When Zr6Pd5Au (No. 12) is calculated with r²SCAN, the width of hyperbolic range is 0.00 eV and the mean interband ε2 from 800 to 2500 nm is 46.
We ran r²SCAN on LaMnNiSi2 (No. 119) and found that its formation energy is -0.69 eV per atom.
We ran r²SCAN on Y2ScRu (No. 62) and found that its electrons per atom (filled shells, Y 4d) is 2.0, its band centre from the Fermi level (filled shells, Y 4d) is -1.68 eV, its electrons per atom (filled shells, Sc 3d) is 1.7, its band centre from the Fermi level (filled shells, Sc 3d) is -1.61 eV, its electrons per atom (filled shells, Ru 4d) is 7.6 and its band centre from the Fermi level (filled shells, Ru 4d) is -2.20 eV.
When NiGa2MoO6 (No. 15) is calculated with r²SCAN+U, the volume is 11.2 Å³ per atom.
When MgCd2Cl6 (No. 12) is calculated with r²SCAN+rVV10 shifted to the HSE06 gap, the onset of direct absorption at 1 per μm is 5.45 eV, the calculated onset above band gap is 0.25 eV, the onset of direct absorption at 10 per μm is 6.11 eV, the direct absorption at 589 nm is 0.00 per μm and the efficiency of an ideal solar cell 0.5 μm thick by direct absorption is 0.0 %.
When Y3Ag2Al7 (R-3m) is calculated with r²SCAN, the shear modulus is 63.0 GPa, the Young's modulus is 154 GPa, the Poisson ratio is 0.22, the density is 4.80 g/cm³, the hydrostatic bulk modulus is 91.9 GPa and the universal anisotropy index is 0.03.
We ran r²SCAN+rVV10 shifted to the HSE06 gap on Rb2PbI2Br2 (No. 139) and found that its refractive index at long wavelengths is 1.97, its electronic permittivity is 3.88, its refractive index at 589 nm is 2.11, its birefringence at long wavelengths is 0.022, its birefringence at 589 nm is 0.021 and its onset of direct absorption at 1 per μm is 2.64 eV.
We ran r²SCAN on Nb2Ni5Te6 (No. 2) and found that its plasma frequency is 1.52 eV, its rms Fermi velocity is 2.10 ×10⁵ m/s, its resistivity times mean free path is 50.1 ×10⁻¹⁶ Ω m², its lowest plasma frequency is 0.49 eV, its highest plasma frequency is 2.22 eV and its resistivity times mean free path along best axis is 25.4 ×10⁻¹⁶ Ω m².